Within r2SCAN+rVV10, SnS in C2 is found to have a magnetic moment of 0.00 μB/atom.

A (111) slab of Dy2IrAu in Fm-3m was studied in r2SCAN, where its surface energy equals 1.20 J/m2.

The (10-10) surface of BeAl2O4 in R-3 was studied in r2SCAN, where its ionization potential equals 6.39 eV.

ScBr3 in R-3 was studied in r2SCAN+rVV10, where its density equals 3.95 g/cm³, its energy above competing phases equals -342 meV/atom and its cohesive energy equals 4.12 eV/atom. Measurements on it find a density of 3.93 g/cm³ and a cohesive energy of 3.68 eV per atom (heats of formation).